Simulation summary

N at the Σ9 (114)[1-10] symmetric tilt grain boundary in fcc Rh, one solute atom per 1.23 nm² by RPBE (remark: the same calculation in r2SCAN missed its lab check) => segregation energy from an interstitial site in bulk Rh (negative if bound) (most stable site) -1.08 eV
B at the Rh(111)/TaN(0001) coincidence interface with N-terminated WC-type TaN, most stable interstitial site, 1.00 nm² per solute atom, 16:13 coincidence of surface unit cells, 13.9° in-plane rotation, strain in TaN of 1.5% and 1.5% by r2SCAN (remark: not checked against measurements; an idealized interface, with no sites tried inside the TaN) => segregation energy from an interstitial site in bulk Rh (negative if bound) -0.24 eV
B at the Rh(111)/N-terminated wurtzite AlN(000-1) coincidence interface, most stable interstitial site, 0.75 nm² per solute atom, 4:3 coincidence of surface unit cells, 30° in-plane rotation, strain in AlN of -0.1% and -0.1% by r2SCAN (remark: not checked against measurements; an idealized interface, with no sites tried inside the AlN) => segregation energy from an interstitial site in bulk Rh (negative if bound) -0.40 eV
H at the Rh/TiN coincidence phase boundary with (111) planes facing each other and N-terminated TiN, solute coverage 1 atom per 1.00 nm², 16:13 coincidence cell, 13.9° rotation, TiN strained -0.4% and -0.4% by r2SCAN (remark: not checked against measurements; an idealized interface, with no sites tried inside the TiN) => segregation energy from an interstitial site in bulk Rh (negative if bound) (most stable site) -0.03 eV